Simulation summary

compound  system  functional  remark  result
amorphous InGaZnO4 (cooled at 270 K/ps)  Zn atom (neighbours O at 1.93, 1.95, 1.99 and 2.12 Å; nearest metal Ga at 3.22 Å), defect-free, quenched sample 7  r²SCAN ΔSCF  not checked against measurements; a learned potential made the glass  core-level Zn 2p binding-energy shift (relative to its element's mean in the defect-free film) -0.31 eV
a-InZnO (In:Zn = 1:2)  Zn atom (neighbours O at 2.00, 2.05, 2.10, 2.19 and 2.24 Å; nearest metal Zn at 2.93 Å), quenched structure 2, no defects  r²SCAN ΔSCF  not checked against measurements; a learned potential made the glass  core-level Zn 2p binding-energy shift (relative to its element's mean in the defect-free film) -0.12 eV
amorphous indium gallium zinc oxide with an atomic ratio of In:Ga:Zn = 2:2:1  Zn atom (neighbours O at 1.89, 1.95, 1.98 and 2.22 Å; nearest metal In at 3.14 Å), quenched structure 2, no defects  r²SCAN ΔSCF  not checked against measurements; a learned potential made the glass  core-level Zn 2p binding-energy shift (relative to its element's mean in the defect-free film) -0.18 eV
a-InZnO (In:Zn = 1:5)  Zn atom (neighbours O at 1.94, 1.98, 2.05, 2.16 and 2.41 Å; nearest metal Zn at 2.81 Å), quenched structure 2, no defects  r²SCAN ΔSCF  not checked against measurements; a learned potential made the glass  core-level Zn 2p binding-energy shift (relative to its element's mean in the defect-free film) 0.15 eV
amorphous indium gallium zinc oxide with an atomic ratio of In:Ga:Zn = 3:1:2  Zn atom (neighbours O at 1.96, 1.97 and 1.99 Å; H at 1.70 Å; nearest metal Ga at 2.98 Å; 1.7 Å from the defect) at an O vacancy holding two H (charge +2; as one H on metal and a hydroxyl; the missing O was bonded to 1 In, 1 Ga and 2 Zn; nearest metals Zn at 1.7 Å, Ga at 2.0 Å, Zn at 2.1 Å, In at 3.0 Å and Ga at 3.4 Å)  LAK ΔSCF on r²SCAN geometries  not checked against measurements; a learned potential made the glass; includes a lasting rearrangement of the glass; without the cell's charged background, about 0.2 eV higher per unit of positive charge  core-level Zn 2p binding-energy shift (relative to its element's mean in the defect-free film) 0.58 eV
amorphous indium gallium zinc oxide with an atomic ratio of In:Ga:Zn = 1:3:2  Zn atom (neighbours O at 1.89, 1.97, 2.00 and 2.01 Å; nearest metal In at 2.94 Å), quenched structure 1, no defects  r²SCAN ΔSCF  not checked against measurements; a learned potential made the glass  core-level Zn 2p binding-energy shift (relative to its element's mean in the defect-free film) -0.24 eV
amorphous indium gallium zinc oxide with an atomic ratio of In:Ga:Zn = 2:1:2  metal atom (of those within 4 Å) whose 1s level changes most at interstitial H (charge +1)  r²SCAN ΔSCF  not checked against measurements; a learned potential made the glass; without the cell's charged background, about 0.2 eV higher per unit of positive charge; some sites aren't minima in HSE06; some sites include a lasting rearrangement of the glass  core-level Zn 2p binding-energy shift (relative to its element's mean in the defect-free film, mean over 7 sites where that is Zn) 0.01 eV; core-level Zn 2p binding-energy shift (relative to its element's mean in the defect-free film, lowest of 7 sites where that is Zn) -0.41 eV; core-level Zn 2p binding-energy shift (relative to its element's mean in the defect-free film, highest of 7 sites where that is Zn) 0.22 eV
amorphous In-Ga-Zn oxide (In:Ga:Zn = 1:1:2)  Zn atom (neighbours O at 1.94, 1.97 and 2.09 Å; H at 1.67 Å; nearest metal Zn at 2.63 Å; 1.67 Å from the defect) at an O vacancy holding one H (charge +1; as H on metal; the missing O was bonded to 1 In and 2 Zn; nearest metals Zn at 1.8 Å, Zn at 1.9 Å, In at 2.8 Å, Zn at 2.8 Å and Zn at 3.3 Å)  r²SCAN ΔSCF  not checked against measurements; a learned potential made the glass; without the cell's charged background, about 0.2 eV higher per unit of positive charge  core-level Zn 2p binding-energy shift (relative to its element's mean in the defect-free film) 0.23 eV